First-principles data

Crystal  Symmetry  Case  Theory  Remark  Formation energy [eV/atom]
ordered HgS0.25Se0.75  No. 38  -  hybrid DFT (HSE06)  -  -0.28
In5Rh2Ba  No. 71  -  DFT (PBEsol)  -  -0.43
LiNi2Cu9  P-3m1  -  DFT (PBEsol)  -  -0.01
Nb4GeSe8  No. 12  freestanding sheet, 1-layer  GAM  doubtful: it includes the strain energy of another functional's geometry  -0.35
Al3CuNiPdZrHf2  No. 6  -  DFT (r2SCAN)  -  -0.64
YLiS2  No. 141  -  DFT (LDA)  doubtful: it includes the strain energy of another functional's geometry  -2.00
Al5Ag4  No. 139  -  PET-OMat-S (machine-learned potential)  -  -0.02
Ir2BaBAs  No. 107  -  DFT (r2SCAN)  -  -0.68
Cs3H2F  No. 139  -  WC  doubtful: it includes the strain energy of another functional's geometry  -1.20
Cd2Zn4Mg3Se9  No. 8  -  DFT (PBEsol)  -  -0.82
Ni8Pt2Fe5Mn  No. 1  -  MACE-MPA-0 (machine-learned potential)  -  -0.10
SrScP  P4/nmm  -  MS1  doubtful: it includes the strain energy of another functional's geometry  -0.95
Ni3PtGe2  No. 99  -  DFT (LDA)  doubtful: it includes the strain energy of another functional's geometry  -0.36
PbSnPd4Sc4  No. 83  -  DFT (LDA)  doubtful: it includes the strain energy of another functional's geometry  -0.88
Ag3CdPt  No. 8  -  WC  doubtful: it includes the strain energy of another functional's geometry  -0.09
Ga5VTi4  No. 123  -  SevenNet-0 (machine-learned potential)  -  -0.47